cubic Pb₂ZrHfO₆ (Fm3̄m, cubic) was studied in r2SCAN (remark: doubtful), where its harmonic mean of the directional hole effective masses equals 0.748 m₀.
monoclinic Hf₂TiS₆ (C2/m, monoclinic) (+2% (001) biaxial strain) was studied in PBE+D3(BJ), where its harmonic mean of the directional hole effective masses equals 0.579 m₀, its E(ε) − E(0) equals 8.077 meV/atom and its average in-plane stress (tensile positive) equals 3.209 GPa.
monoclinic zirconia (C2/m, monoclinic) was studied in PBE, where its harmonic mean of the directional hole effective masses equals 4.027 m₀.
Within PBEsol, Cd4GeSiO8 (P3m1) is found to have a harmonic mean of the directional hole effective masses of 1.379 m₀.